{"formula": "TaWO3", "sg": "Cm", "xc": "PBEsol", "mean distance from W to its 6 nearest neighbours [Å]": 2.134}
{"formula": "InN5Sc4", "sg": "C2/m", "case": "Se incorporated on the N sublattice (next to 2 In and 4 Sc), sublattice concentration 1/15", "xc": "PBE", "lattice constant a [Å]": 10.80, "lattice constant b [Å]": 3.267, "lattice constant c [Å]": 8.033, "mean distance from the doped site to its 6 nearest neighbours [Å]": 2.546, "change in volume per atom [%]": 4.940}
{"formula": "AlCo2Cu(001) slab", "sg": "C2/c", "case": "film thickness 6.2 Å", "xc": "r²SCAN", "work function [eV]": 4.65}
{"formula": "NaAgO", "sg": "F-43m", "case": "(110) surface, 7.9 Å film", "xc": "PBE", "remark": "doubtful: it includes the strain energy of another functional's geometry", "surface energy [J/m2]": 0.11}
{"formula": "GeSn(010) slab", "sg": "Imm2", "case": "21.5 Å thick hydrogen-passivated film", "xc": "PBE", "distance between the film's outermost nuclei other than H [Å]": 18.79, "shortest distance between two atoms other than H [Å]": 2.493}
{"formula": "NiAs-type BiNi", "xc": "PBEsol", "volume [Å³/atom]": 18.8}
{"formula": "Hg4Se5Zn", "sg": "R3m", "xc": "PET-OMAD-S (machine-learned potential)", "energy of formation [eV/atom]": -0.28}
{"formula": "AsCe2N", "sg": "R-3m", "xc": "r²SCAN", "volume [Å³/atom]": 20.5}
{"formula": "PbZnO2", "sg": "P4mm", "case": "sheet, 1 layer", "xc": "rVV10", "remark": "doubtful", "ionization energy [eV]": 4.50}
{"formula": "Al2Cu", "case": "(100) slab, ~13 Å thick, outermost Cu replaced by Ir", "xc": "PBE", "density of states within about 0.2 eV of the Fermi level [states/eV per atom]": 0.390}
{"formula": "BiKS2(11-20) slab", "sg": "R-3m", "case": "film thickness 6.2 Å", "xc": "PBE", "mean distance to the nearest neighbour [Å]": 2.883, "distance between the film's outermost nuclei [Å]": 4.582, "shortest distance between two atoms [Å]": 2.724}
{"formula": "MgIn5", "sg": "P-62m", "case": "(10-10) surface, 5.0 Å film", "xc": "r²SCAN", "calculated band gap [eV]": 0.00}
{"formula": "NaBiF2Br2", "sg": "P4mm", "case": "neutral Br-on-Na antisite, under +2% of biaxial strain in the (001) plane, 24-atom cell, from the pure elements", "xc": "PBE", "defect formation energy [eV]": 5.23}
{"formula": "MnSi2(101) slab", "sg": "I4/mcm", "case": "film thickness 9.0 Å", "xc": "r²SCAN", "remark": "doubtful", "work function [eV]": 4.69}
{"formula": "AuCuSn2", "sg": "P-3m1", "xc": "PET-OMat-S (machine-learned potential)", "shear modulus (Hill average) [GPa]": 28.75, "Young's modulus (Hill average) [GPa]": 76.41, "elastic constant C11 [GPa]": 102.3, "elastic constant C12 [GPa]": 56.25, "elastic constant C13 [GPa]": 54.71, "elastic constant C33 [GPa]": 139.5}
{"formula": "CoNiTi2O6", "sg": "R3", "xc": "HSE03", "remark": "not the ground state", "largest spin moment on one atom [μB]": 2.581}
{"formula": "Cu2Sb", "sg": "P4/nmm", "case": "(100) surface, 5.9 Å film", "xc": "PBEsol", "density of states within about 0.2 eV of the Fermi level [states/eV per atom]": 0.589}
{"formula": "CsGaS2-mC16", "case": "neutral Cs vacancy, pure-element reservoirs, 32-atom supercell", "xc": "r²SCAN+D3(BJ)", "remark": "doubtful: it includes the strain energy of another functional's geometry", "defect formation energy [eV]": 4.53}
{"formula": "Th3Y(111) slab", "sg": "Pm-3m", "case": "film thickness 5.7 Å", "xc": "PBEsol", "remark": "doubtful", "density of states within about 0.2 eV of the Fermi level [states/eV per atom]": 1.480}
{"formula": "As4CsF13", "sg": "I-4", "xc": "HSE06@PBE", "calculated widest gap near the Fermi level [eV]": 6.906, "calculated gap between filled and empty levels [eV]": 6.906}
{"formula": "Fe2SeTe(11-20) slab", "sg": "P-6m2", "case": "film thickness 6.0 Å", "xc": "PBE", "remark": "doubtful", "density of states within about 0.2 eV of the Fermi level [states/eV per atom]": 0.947}
{"formula": "GePdPtSi(010) slab", "sg": "Pmc21", "case": "film thickness 18.3 Å", "xc": "MACE-MPA-0 (machine-learned potential)", "surface energy [J/m2]": 1.44}
{"formula": "SSeZr", "case": "neutral Se vacancy in a sheet, pure-element reservoirs, 36-atom supercell", "xc": "PBEsol", "defect formation energy [eV]": 2.40}
{"formula": "CGeSi2", "sg": "R3m", "case": "neutral Si on the Ge site (site 1 of 2), supercell of 32 atoms", "xc": "PBEsol", "mean outward shift of the defect site's first shell of neighbours [Å]": -0.036, "largest shift of a host atom [Å]": 0.037}
{"formula": "LaNi2Ge2", "sg": "I4/mmm", "xc": "PET-OMat-S (machine-learned potential)", "energy of formation [eV/atom]": -0.69}
{"formula": "BiIn2", "sg": "P-6m2", "case": "neutral Bi on the In site (14-fold site), supercell size: 27 atoms, chemical potential limit: Bi-rich", "xc": "PBE", "remark": "doubtful: it includes the strain energy of another functional's geometry", "defect formation energy [eV]": 0.38}
{"formula": "Ge3N8Si3", "sg": "Pm", "xc": "LDA", "energy of formation [eV/atom]": -1.01}
{"formula": "AsRe2S7Sn2", "sg": "Cm", "case": "long dopant–dopant distance", "xc": "PBE+D3(BJ)", "remark": "doubtful", "interaction energy of the pair (negative for attraction) [eV]": 0.236}
{"formula": "Cu2O", "sg": "Pn-3m", "case": "neutral O interstitial, 24-atom cell", "xc": "PBEsol", "remark": "doubtful: the moment doesn't fit the electron count, so bands are partly filled on this k-mesh", "net spin moment of the cell [μB]": 1.63, "largest spin moment on one atom [μB]": 0.319}
{"formula": "Ta2CN", "sg": "P3m1", "case": "neutral C vacancy, 36-atom cell, from the pure elements", "xc": "PET-OMat-S (machine-learned potential)", "defect formation energy [eV]": 0.38}
{"formula": "NbCd3", "case": "(111) film, about 12 Å thick, with Zn for the outermost Cd", "xc": "PBEsol", "work function [eV]": 3.90}
{"formula": "Pb3Sn", "sg": "C2/m", "xc": "PET-OMAD-S (machine-learned potential)", "remark": "doubtful", "volume [Å³/atom]": 29.1}